Calculated properties

Calculations on the Ti$_\text{Hf}$–B$_\text{Si}$ complex in hafnon (hafnium silicate) (charge 0, spin 1/2, about Cs symmetry, nucleus: O with 1 Si at 1.64 Å, 1 Ti at 2.02 Å and 1 Hf at 2.31 Å, 2.84 Å from the atom with the most spin, mean of 2 alike) with DFT-HSE06 (remark: a lower, rearranged state exists) yield an integrated p spin density inside the atomic PAW sphere of 0.015 electrons. Calculations on C on Al's site next to Zn on Al's site in α-Al2O3 (space group R-3c) (charge +3, spin 3/2, about C3 symmetry, nucleus: O with 4 Al at 1.87 to 2.00 Å, 2.28 Å from the atom with the most spin, mean of 3 alike) with DFT-HSE06 (remark: a state with opposed spins is lower; the ground state is unsure) yield an integrated p spin density inside the atomic PAW sphere of 0.139 electrons. With DFT-HSE06, we obtain for the S$_\text{O}$–In$_\text{Ga}$ complex in beta-gallium(III) oxide (space group C2/m) (charge +1, spin 1/2, on the O site with 3 Ga at a mean 1.91 Å and the Ga site with 6 O at a mean 2.00 Å, about C1 symmetry, nucleus: O with 3 Ga at 1.88 to 2.06 Å and 1 In at 2.18 Å, 3.05 Å from the atom with the most spin) (remark: this charge is never the stable one) an integrated p spin density inside the atomic PAW sphere of 0.021 electrons. With DFT-HSE06, we obtain for the S$_\text{O}$–Ga$_\text{Si}$ complex in low quartz (silica) (charge 0, spin 1/2, about C1 symmetry, nucleus: O with 2 Si at 1.59 to 1.62 Å, 3.02 Å from the atom with the most spin) an integrated p spin density inside the atomic PAW sphere of 0.022 electrons. With DFT-HSE06, we obtain for the N$_\text{O}$–La$_\text{Zr}$ complex in monoclinic zirconium dioxide (space group P2$_{1}$/c) (charge -1, spin 1/2, on the O site with 4 Zr at a mean 2.21 Å, about C1 symmetry, nucleus: O with 3 Zr at 2.05 to 2.17 Å, 2.85 Å from the atom with the most spin) (remark: this charge is never the stable one) an integrated p spin density inside the atomic PAW sphere of 0.023 electrons. Calculations on the Cu$_\text{i}$–Lu$_\text{Hf}$ complex in monoclinic hafnia (charge +1, spin 1/2, about C1 symmetry, nucleus: O with 1 Cu at 1.90 Å, 2 Hf at 2.13 to 2.15 Å and 1 Lu at 2.28 Å, 1.9 Å from the atom with the most spin) with DFT-HSE06 yield an integrated p spin density inside the atomic PAW sphere of 0.077 electrons. With DFT-HSE06, we obtain for Fe$_\text{Ge}$ in rutile germania (space group P4$_{2}$/mnm) (charge +1, spin 3/2, about D2h symmetry, nucleus: O with 3 Ge at 1.87 to 1.90 Å, 3.44 Å from the atom with the most spin, mean of 4 alike) an integrated p spin density inside the atomic PAW sphere of 0.007 electrons. Calculations on O on N's site next to a vacancy of N in wurtzite GaN (space group P63mc) (charge +1, spin 1/2, about Cs symmetry, nucleus: O with 4 Ga at 1.97 to 2.10 Å, part of the defect, 2.1 Å from the atom with the most spin) with DFT-HSE06 yield an integrated p spin density inside the atomic PAW sphere of 0.042 electrons. With DFT-HSE06, we obtain for Sc on Hf's site next to Sr on Hf's site in HfZrO4 (space group Pc) (polar orthorhombic phase, Hf and Zr in alternate (001) planes, charge 0, spin 1/2, about C1 symmetry, nucleus: O with 1 O at 2.08 Å, 2 Zr at 2.19 to 2.32 Å and 2 Hf at 2.20 to 2.25 Å, 2.08 Å from the atom with the most spin) (remark: a lower, rearranged state exists) an integrated p spin density inside the atomic PAW sphere of 0.298 electrons. With DFT-HSE06, we obtain for the Mg$_\text{Si}$–B$_\text{Si}$ complex in β-silicon nitride (space group P6$_{3}$/m) (charge -2, spin 1/2, about Cs symmetry, nucleus: N with 3 Si at 1.72 to 1.76 Å, 2.87 Å from the atom with the most spin, mean of 2 alike) an integrated p spin density inside the atomic PAW sphere of 0.035 electrons. Calculations on the Mg$_\text{Al}$–Be$_\text{Al}$ complex in 2H-aluminum nitride (charge 0, spin 1, about C1 symmetry, nucleus: Be with 3 N at 1.68 to 1.70 Å, part of the defect, 2.58 Å from the atom with the most spin) with DFT-HSE06 yield an integrated p spin density inside the atomic PAW sphere of -0.006 electrons.